DFT results

Q: What does r2SCAN give for a Zn atom (bonded to 3 O; to 4 O without the defect; 2.72 Å from the defect) at an O vacancy (charge +2; the missing O was bonded to 2 In and 2 Zn; nearest metals In at 2.3 Å, In at 2.6 Å, Zn at 2.7 Å, Zn at 3.0 Å and Zn at 3.1 Å) in In-Ga-Zn oxide (amorphous, 2:1:3 metal atomic ratio) (remark: such values missed their lab check; a learned potential made the glass)?
A: The C_Q (e²qQ/h) of ⁶⁷Zn is 50.0 MHz and the asymmetry parameter of the nuclear quadrupole interaction is 0.25.

Task: estimate the HSE06 result for the S_O defect in ordered Hf0.5Zr0.5O2 (Pc, #7) (polar orthorhombic phase, Hf and Zr in alternate (001) planes, charge -1, spin 1/2, on the O site with 1 Hf and 2 Zr at a mean 2.11 Å, about C1 symmetry, nucleus: O with 2 Zr at 2.13 to 2.14 Å and 2 Hf at 2.15 to 2.20 Å, 2.13 Å from the atom with the most spin).
Answer: isotropic ¹⁷O HFCC 1.12 MHz, electron–nuclear dipolar coupling constant T for ¹⁷O (A∥ = A_iso + 2T) -5.88 MHz, C_Q(¹⁷O) -1.08 MHz, nuclear quadrupole coupling asymmetry η 0.63, site spin magnetisation (Voronoi-cell integration) 0.071 electrons and site-projected net spin of p character (PAW sphere) 0.013 electrons

Q: What does LAK on r²SCAN geometries give for a Ga atom (neighbours O at 1.89, 1.94, 1.99 and 2.00 Å; H at 1.66 Å; nearest metal Zn at 3.14 Å; 1.66 Å from the defect) at an O vacancy with one H 2.2 Å away (charge -1; as H on metal; the missing O was bonded to 2 Ga and 1 Zn; the metals nearest to the vacant site are Ga at 1.6 Å, Zn at 1.7 Å, Ga at 2.7 Å, Zn at 3.1 Å and Zn at 3.2 Å) in In-Ga-Zn oxide (amorphous, 1:1:2 metal atomic ratio) (remark: such values missed their lab check; a learned potential made the glass; metals trap two of the electrons, and in HSE06 such forms are almost never as stable as charge +1; includes a lasting rearrangement of the glass)?
A: The nuclear quadrupole coupling constant C_Q of ⁷¹Ga is -10.3 MHz and the asymmetry parameter of the nuclear quadrupole interaction is 0.76.

Q: What does LC-ωPBE-D3(BJ)/SMD//B3LYP-D4 give for the wet-etch step in which aqueous F⁻ breaks the Si-O bond of the SiO2 cluster model SiF3-OSi(OH)3 (6 further explicit waters, etchant at 1 mol/L, associative path) (remark: this method missed its lab check)?
A: The ΔG‡(25 °C, largest rise from reactants or any earlier minimum) is 30.7 kJ/mol and the log10 of the Eyring rate constant per bond (s⁻¹) at 25 °C and 1 M etchant is 7.4.

Task: estimate the LAK on r²SCAN geometries result for an O atom (bonded to 3 Ga; 3.98 Å from the defect) at an O vacancy with one H 2.7 Å away (charge -1; as H on metal; the missing O was bonded to 1 In and 2 Zn; the metals nearest to the vacant site are Zn at 1.2 Å, Zn at 1.8 Å, In at 2.3 Å, Ga at 2.9 Å and Ga at 2.9 Å) in InGaZnO4 in the amorphous state (remark: such values missed their lab check; a learned potential made the glass; metals trap two of the electrons, and in HSE06 such forms are almost never as stable as charge +1).
Answer: ¹⁷O quadrupole coupling C_Q (eQV_zz/h) 4.58 MHz

Task: estimate the optB88-vdW//rev-vdW-DF2 result for the reaction cyclo[CH(O)CH2CH2CHCHCH2CH2CH]* + O* → cyclo[C(O)CH2CH2CHCHCH2CH2CH]* + OH* on Pt(111) (remark: not checked against measurements).
Answer: reaction energy with each species adsorbed separately -0.87 eV

Task: estimate the LDA + Kubo-Greenwood on PBEsol geometries result for Mg randomly substituted for Al in rhodium aluminide (Pm-3m, #221) (11.8 per 100 lattice sites, or 24% of the Al sites, atoms at rest, averaged over directions) (remark: over 15% unsure, as the sampled cells differ; the extrapolation to zero broadening is over 20% unsure).
Answer: residual electrical resistivity 5.8 micro-ohm cm and ratio of residual resistivity ρ_0 to defect content 0.49 μΩ cm per % of sites

Task: estimate the RPBE on r²SCAN geometries result for vacancy-mediated osmium diffusion in copper (Fm-3m, #225) (on Cu's site, paired with a vacancy of Cu) (remark: not checked against measurements).
Answer: migration energy for three-dimensional diffusion 1.46 eV, highest saddle-point energy for solute jumps, relative to the most stable solute–vacancy pair 1.46 eV and impurity–vacancy binding energy (positive if attractive) 0.04 eV

Q: What does transition-state theory on r²SCAN+rVV10 give for the reaction N2H4 → NHNH2* + H* (dissociative adsorption) on rutile TiO2(110), clean surface (1.15 nm² cell) (remark: this method missed its lab check on barriers; sensitive to the slab's thickness)?
A: The log10 of the rate constant in s⁻¹ from the adsorbed state at 100 °C is 6.3, the log10 of the rate constant in s⁻¹ from the adsorbed state at 200 °C is 7.6, the log10 of the rate constant in s⁻¹ from the adsorbed state at 300 °C is 8.5 and the log10 of the rate constant in s⁻¹ from the adsorbed state at 400 °C is 9.1.

Task: estimate the r2SCAN result for vacancy-mediated manganese diffusion in hafnium carbide (Fm-3m, #225) (on Hf's site, paired with a vacancy of Hf) (remark: this method missed its lab check; a lower path may be missing).
Answer: extrinsic diffusion activation energy (fixed vacancy concentration) 4.06 eV

Task: estimate the r2SCAN result for an In atom (bonded to 5 O and 1 H; to 6 O without the defect; 2.42 Å from the defect) at an O vacancy holding one H (charge -1; as H on metal; the missing O was bonded to 3 In and 1 Ga; nearest metals In at 1.6 Å, Ga at 1.7 Å, In at 2.4 Å, In at 2.4 Å and Ga at 3.6 Å) in amorphous In-Ga mixed oxide with a molar In-to-Ga ratio of 1:1 (remark: not checked against measurements; a learned potential made the glass; metals trap two of the electrons, and in HSE06 such forms are almost never as stable as charge +1; without the cell's charged background, about 0.2 eV higher per unit of positive charge; with the core hole its sign may differ).
Answer: In 1s binding energy shift in the initial-state approximation, relative to the In mean in the pristine film 0.33 eV and ΔE_B(In 1s, initial state) with respect to the same site in the defect-free cell 0.58 eV

Q: What does PBEsol (partly with r²SCAN force constants) + T-matrix and Boltzmann transport give for Pd on Zn's site in wurtzite ZnO (P63mc) (charge +1, 3 unpaired electrons, no free-carrier scattering, 1e20 defects/cm³) (remark: the same calculation in r2SCAN missed its lab check on dopants that give free carriers; the defect's scattering is probably a little low; leaves out scattering by the defect's spin or reorientation)?
A: The mode-averaged phonon-defect scattering rate at ν = 1.5 THz is 18 ns⁻¹, the mode-averaged phonon-defect scattering rate at ν = 2 THz is 130 ns⁻¹, the mode-averaged phonon-defect scattering rate at ν = 3 THz is 40 ns⁻¹ and the mode-averaged phonon-defect scattering rate at ν = 4 THz is 39 ns⁻¹.